| crystal | system | theory | remark | result |
|---|---|---|---|---|
| originally adsorbate-free NiSi(010) (space group setting Pnma, shortest cell edge b) after an uptake of 3.5 O atoms/nm² | removal of one surface atom as NiO(g), A = 1.13 nm² per surface cell | rev-vdW-DF2//r2SCAN+rVV10 | not checked against measurements; a rebuilt layer, which a real surface needn't reach; an upper bound; the starting surface has a lower form | lowest-energy removal cost among the sites examined, any ligands taken off the surface 7.86 eV |
| free-standing (011) slab of polar orthorhombic (Pca21) HfO2 with 8 cation layers | polar along c, both faces bare | LDA on r2SCAN+rVV10 geometries | not checked against measurements; includes the effect of the field from its faces' net charge; it may have no barrier to the lower form; only metastable | slab energy in excess of the bulk crystal divided by the total area of both surfaces 1.980 J/m²; ΔE vs. bulk monoclinic (P21/c) 622.2 meV per cation |
| aqueous conversion of [Mn(C2H5NO2)(OH)(H2O)4]²⁺ (octahedral, quintet, ligand bound by 1 carboxyl O, protonated at amine N) to [Mn(C2H5NO2)(OH)(H2O)3]²⁺ (octahedral, quintet, ligand bound by 2 carboxyl O, protonated at amine N) | balanced by liquid water; ligand, in any protonation state: glycinate | LC-ωPBE-D3(BJ)/SMD//B3LYP-D4 with no outer waters | not checked against measurements | ΔG°(25 °C) 14.7 kJ/mol |
| C_Si near the SiO2/Si3N4 interface | z = 1.8 Å into a-SiO2 (z = 0 at interface 2), bonding neighbors: 1 N, 3 O | HSE06 | one site in one model; includes a wider rearrangement of the stack; its depth differs with its charge; this method missed its lab check | disproportionation energy U_eff for 2 D^q → D^(q+1) + D^(q−1), q = -1 -2.72 eV |
| MeOH adsorbed on InP(100)-(2×2), ending in P dimers with one H each | adsorbed without dissociation, 0.72/nm² | RPBE-D3//r2SCAN+rVV10 | not checked against measurements | Ead (negative values indicate attraction to the surface) -0.41 eV |
| amorphous GaZnO_x (Ga/Zn = 1/1) | Zn atom (bonded to 4 O; 3.95 Å from the defect) at interstitial H (charge +1; as a hydroxyl; nearest metals Zn at 2.4 Å, Zn at 2.4 Å, Zn at 2.6 Å, Ga at 2.7 Å and Zn at 2.7 Å) | LAK on r2SCAN geometries | such values missed their lab check; a learned potential made the glass; includes a lasting rearrangement of the glass | ⁶⁷Zn C_Q 24.9 MHz |
| decomposition of chemisorbed or physisorbed Hf(NH3)Cl2 to surface-bound Hf(NH3)Cl and Cl on Hf/N-terminated HfN(100) | - | r2SCAN+rVV10//rev-vdW-DF2 | this method puts whole depositions too far uphill | reaction energy with each species adsorbed separately 0.73 eV |
| formerly bare ZrN(100) after exchanging 1.2 N per nm² for Cl at 3 Cl per N | reaction N(surface) + 3 HCl(g) → 3 Cl(surface) + NH3(g), A = 0.84 nm² per surface cell | RPBE//r2SCAN+rVV10 | not checked against measurements | mean differential reaction energy over the range from zero to this coverage -3.76 eV |